Calculated properties

| Formula | Symmetry | Case | observed | Method | Remark | Calculated band gap [eV] |
|---|---|---|---|---|---|---|
| Rb2SeI6 | Fm-3m | - | - | TASK | - | 1.53 |
| zinc diphosphate | P21/c | - | - | HSEsol | - | 5.86 |
| Ti2InN MAX phase | - | -1.6% [1-100] uniaxial strain | unstrained Ti2InN (Cr2AlC type, P63/mmc): band gap 0 eV (a metal, no gap) | v2-sregTM | - | 0.00 |
| BaSrCa2Zn4Ge4 | C2/m | constrained to the BaSrCa2Zn4Sn4 lattice | - | DFT-r2SCAN | - | 0.00 |
| Na5NpO6 | C2/m | - | - | DFT-HSE06 | - | 3.28 |
| MnCoB2 | Pmc21 | at 6 gigapascals | - | DFT-HSE06 | doubtful: the cell isn't fully relaxed | 0.00 |
| CuAlF6 | P-3 | -0.8% biaxial strain in the (0001) plane | - | DFT-HSE06 | doubtful | 3.53 |
| ZrSSe | Cm | on the lattice of MoSSe | ZrSSe (P-3m1): band gap 1.46 eV (single crystal, n-type, approximate) | SOGGA | - | 0.00 |